Simulation summary

formula; space group; functional; remark; ΔH_mix relative to Ge2SbGaTe5 (P3m1) and Ge2SbGaSe5 (P3m1) [meV/atom]
Ge2SbGaTe2Se3; P3m1; DFT (LDA); doubtful: it includes the strain energy of another functional's geometry; 17.02
Ge2SbGaTe4Se; P3m1; rVV10; doubtful: the cell and its end members may not have kept one structure; 7.344